Calculations on tetragonal Y₄IrNi₃ [#139] with SevenNet-l3i5 (machine-learned potential) yield a lowest optical phonon at the zone centre (negative if imaginary) of 37.30 cm⁻¹.

With PBEsol, we obtain for rhombohedral Ti₅C₄O [#166] a lowest optical phonon at the zone centre (negative if imaginary) of 114.2 cm⁻¹.

With r2SCAN, we obtain for tetragonal Co₃Rh₅ [#123] (remark: doubtful) a lowest optical phonon at the zone centre (negative if imaginary) of 76.95 cm⁻¹.

Calculations on rhombohedral InAlO₃ [#161] (-2% biaxial strain in the (10-10) plane) with PBEsol yield a lowest optical phonon at the zone centre (negative if imaginary) of 141.7 cm⁻¹, a mean electronic relative permittivity of 4.262 and a long-wavelength refractive index (mean over directions) of 2.064.